1. B1 AgCl, under biaxial strain of +2.4% in the (111) plane, other dimensions fixed: r²SCAN calculated bandgap energy 1.42 eV; vs measured: unstrained AgCl (Fm-3m): band gap = 3.2 eV (298 K)